Computed values

6-atom Sn cluster on clean TiSi2(001) in the C54 structure, energetically preferred flat adsorption geometry | r²SCAN+rVV10 (remark: the thin slab distorts; the surface is metastable, as it has a lower form) | shortest Sn-Sn distance within the cluster 2.98 Å | shortest distance to a surface Si atom 2.60 Å | net Bader charge on the cluster -0.27 e | net Hirshfeld spin moment on the cluster 0.0 μB | adhesion energy against the free cluster frozen in this shape (positive if bound) 15.01 eV